Computed values

PET-OMat-S (machine-learned potential) predicts that intermetallic Hf5CoSn3 (P6_3/mcm, No. 193) has a formation energy per atom of -0.40 eV/atom. PET-OMat-S (machine-learned potential) gives intermetallic NiW (P4/mmm, No. 123) (at the lattice parameters of NiFe) a bulk elastic modulus of 556 GPa. r2SCAN+D3(BJ) predicts that the molybdenum rhenium selenide MoReSe4 (P-6m2, No. 187) (at p = 4.5 GPa) has an average DOS within approximately ±0.2 eV of the Fermi level of 0.544 states/eV per atom. PBEsol predicts that Li9P2N (R-3m, No. 166) ((10-10)-plane biaxial strain: +3%) has an effective mass of electrons of 0.39 m_e. HSE06 gives NiAs-type MgS (P6_3/mmc, No. 194) a computed bandgap of 4.46 eV. WC predicts that cubic double perovskite Ba2MgWO6 (-4.5% [001] uniaxial strain) has a computed bandgap of 2.69 eV. PBEsol predicts that ordered Ga0.75Al0.25As (Amm2, No. 38) has a lowest zone-center optical phonon frequency (negative if imaginary) of 56.16 1/cm. PBEsol gives AgGaSn2O6 (R3) (remark: doubtful) an average DOS within approximately ±0.2 eV of the Fermi level of 0.050 states/eV per atom.